{"compound": "zinc-blende gallium arsenide", "system": "gold incorporated on the gallium sublattice (AuGa), lowest formation energy configuration for each q", "method": "DD-r²SCAN", "isotropic elastic dipole in charge state -2 with the Fermi level at the VBM (positive for lattice expansion) [eV]": 2.9}